When NbAsS [Immm, orthorhombic] (+1.5% uniaxial strain parallel to [001]) is calculated with DFT-PBEsol, the maximum distance from S to its first-shell neighbors is 2.641 Å and the mean transverse strain ε_trans is -0.498 %. We ran MACE-MPA-0 (machine-learned potential) on InCu5Sn2 [Amm2, orthorhombic] and found that its volume per atom is 17 A^3/atom. We ran hybrid DFT (HSE06) on Sr2AsI [R-3m, rhombohedral] (+1.5% uniaxial strain parallel to [1-100]) and found that its calculated smallest direct gap is 2.329 eV, its strain energy is 1.246 meV atom⁻¹ and its uniaxial stress σ (positive in tension) is 0.736 GPa. We ran DFT (r2SCAN) on Sr3Fe2O5 [Immm, orthorhombic] (at 6 GPa) and found that its magnetic moment is 0.7 μ_B/atom. We ran DFT-PBEsol on Pd3Ir3GeSi2 [P-6, hexagonal] (constrained to the Pd3Ni3GeSi2 lattice) and found that its density of electronic states g(E) within roughly 0.2 eV on either side of the Fermi level is 0.598 states/eV per atom. When HgBe4STe4 [R3m] is calculated with PET-MAD-S 1.6 (machine-learned potential), the Hill-averaged shear modulus GH is 29.15 GPa, the Young's modulus (Voigt–Reuss–Hill average) is 74.06 GPa, the elastic tensor component C11 is 85.55 GPa, the elastic tensor component C12 is 33.27 GPa, the elastic tensor component C13 is 31.14 GPa and the elastic tensor component C33 is 127.9 GPa. When Al2Ni3In [R-3m, rhombohedral] is calculated with WC, the density of electronic states g(E) within roughly 0.2 eV on either side of the Fermi level is 0.484 states/eV per atom. We ran LDA (VWN) on Ni2Co3Pd [P-6m2, hexagonal] (-1.5% equibiaxial strain in (11-20)) and found that its density of electronic states g(E) within roughly 0.2 eV on either side of the Fermi level is 1.102 states/eV per atom, its spin polarization around the Fermi energy is -70.21 % and its maximum site-projected spin moment is 1.771 Bohr magnetons.